Computed values

Compound; Symmetry; Case; Method; Remark; Result
diamond cubic Si; Fd-3m; Ga on Si's site next to interstitial C, net spin 0 μB at charge +1 and 1 μB at charge 0, in a metastable form at charge 0; DD-r2SCAN; "it has rearranged away from the named sites; one vibration describes it poorly; from an extrapolated curve; such values missed their lab check"; S_HR in charge state 0, from the geometry of charge state +1 37
β-silicon nitride; -; Cᵢ, overall spin moment 1 μB when the defect charge is -1, 0 μB when it is -2, metastable arrangement when it is -2; DFT-HSE06; "one vibration describes it poorly; such values missed their lab check"; "S_HR in charge state -1, from the geometry of charge state -2 38; effective phonon energy ħΩ in charge state -1, along the -1/-2 configuration coordinate 42 meV; S_HR in charge state -2, from the geometry of charge state -1 28; effective phonon energy ħΩ in charge state -2, along the -1/-2 configuration coordinate 28 meV; emission bandwidth at 0 K for electron capture by a center of charge -1 0.44 eV; free-to-bound emission linewidth at 0 K (hole capture in charge state -2) 0.55 eV"
monoclinic HfO2; P21/c; Tc on Hf's site, net spin 1 μB at charge -2 and 0 μB at charge -3; DFT-HSE06; "one charge is never the lowest (negative U); a lower electronic state was found; one vibration describes it poorly; such values missed their lab check"; "S_HR in charge state -2, from the geometry of charge state -3 56; effective phonon energy ħΩ in charge state -2, along the -2/-3 configuration coordinate 22 meV; S_HR in charge state -3, from the geometry of charge state -2 47; effective phonon energy ħΩ in charge state -3, along the -2/-3 configuration coordinate 24 meV"
α-quartz silica; -; Ptᵢ, spin-polarized, total moment 0 μB at charge state 0 and 1 μB at charge state -1; DFT-HSE06; "one charge is never the lowest (negative U); one vibration describes it poorly; from an extrapolated curve; such values missed their lab check"; S_HR in charge state -1, from the geometry of charge state 0 160
α-aluminum oxide; -; Br_O, spin-polarized, total moment 0 μB at charge state +1 and 1 μB at charge state 0; HISS; "one charge is never the lowest (negative U); one vibration describes it poorly; such values missed their lab check"; "S_HR in charge state +1, from the geometry of charge state 0 78; effective phonon energy ħΩ in charge state +1, along the +1/0 configuration coordinate 39 meV; effective phonon energy ħΩ in charge state 0, along the +1/0 configuration coordinate 36 meV; free-to-bound emission linewidth at 0 K (hole capture in charge state 0) 0.69 eV"
ZnO (zinc oxide); -; Rh_Zn, spin-polarized, total moment 2 μB at charge state +1 and 3 μB at charge state 0; DFT-r2SCAN; "one vibration describes it poorly; from an extrapolated curve; such values missed their lab check"; "S_HR in charge state +1, from the geometry of charge state 0 26; S_HR in charge state 0, from the geometry of charge state +1 45"
β-Ga2O3; C2/m; C on O's site, on the O site with 3 Ga neighbours at a mean 1.87 Å, net spin 0 μB at charge 0 and 1 μB at charge -1; HISS; "one vibration describes it poorly; from an extrapolated curve; such values missed their lab check"; S_HR in charge state -1, from the geometry of charge state 0 91
zircon-type hafnium silicate; -; Hᵢ, spin-polarized, total moment 1 μB at charge state 0 and 0 μB at charge state -1; DFT-r2SCAN; "one charge is never the lowest (negative U); one vibration describes it poorly; such values missed their lab check"; "S_HR in charge state 0, from the geometry of charge state -1 42; effective phonon energy ħΩ in charge state 0, along the 0/-1 configuration coordinate 39 meV; S_HR in charge state -1, from the geometry of charge state 0 47; effective phonon energy ħΩ in charge state -1, along the 0/-1 configuration coordinate 48 meV; free-to-bound emission linewidth at 0 K (hole capture in charge state -1) 0.60 eV"
GaN (gallium nitride); -; As_Ga, spin-polarized, total moment 1 μB at charge state +1 and 0 μB at charge state 0; DFT-HSE06; "one charge is never the lowest (negative U); one vibration describes it poorly; such values missed their lab check"; "S_HR in charge state +1, from the geometry of charge state 0 43; effective phonon energy ħΩ in charge state +1, along the +1/0 configuration coordinate 29 meV; S_HR in charge state 0, from the geometry of charge state +1 26; effective phonon energy ħΩ in charge state 0, along the +1/0 configuration coordinate 35 meV; free-to-bound emission linewidth at 0 K (hole capture in charge state 0) 0.47 eV"
4H-silicon carbide; P6₃mc; Rhᵢ, overall spin moment 2 μB when the defect charge is +1, 1 μB when it is 0, metastable arrangement when it is 0; HISS; "the spin is unsure; one vibration describes it poorly; such values missed their lab check"; "S_HR in charge state +1, from the geometry of charge state 0 37; effective phonon energy ħΩ in charge state +1, along the +1/0 configuration coordinate 27 meV; S_HR in charge state 0, from the geometry of charge state +1 54; effective phonon energy ħΩ in charge state 0, along the +1/0 configuration coordinate 22 meV; free-to-bound emission linewidth at 0 K (hole capture in charge state 0) 0.26 eV"
monoclinic zirconium dioxide; -; Hg_Zr, overall spin moment 0 μB when the defect charge is 0, 1 μB when it is -1, metastable arrangement when it is -1; DD-r2SCAN; "one charge is never the lowest (negative U); one vibration describes it poorly; such values missed their lab check"; "S_HR in charge state 0, from the geometry of charge state -1 90; effective phonon energy ħΩ in charge state 0, along the 0/-1 configuration coordinate 17 meV; S_HR in charge state -1, from the geometry of charge state 0 69; effective phonon energy ħΩ in charge state -1, along the 0/-1 configuration coordinate 16 meV"
InGaZnO₄ (IGZO); P2/m; P_O, cation-ordered structure, O site coordinated by 3 In + 1 Zn, average distance 2.12 Å, total magnetic moment 0 μB for q = +7 and 1 μB for q = +6, metastable configuration for q = +7; DFT-r2SCAN; "it has rearranged away from the named sites; one charge is never the lowest (negative U); an unsure charge correction; one vibration describes it poorly; one charge would lose its carrier to a band; such values missed their lab check"; "S_HR in charge state +7, from the geometry of charge state +6 87; effective phonon energy ħΩ in charge state +7, along the +7/+6 configuration coordinate 10 meV; effective phonon energy ħΩ in charge state +6, along the +7/+6 configuration coordinate 14 meV"